Crystal; Symmetry; Method; V_zz(Ir) [×10²¹ V/m²]; Asymmetry parameter of the electric field gradient at Ir
Ca₂IrC; P4/mmm; DFT-r2SCAN; -88.8; 0.00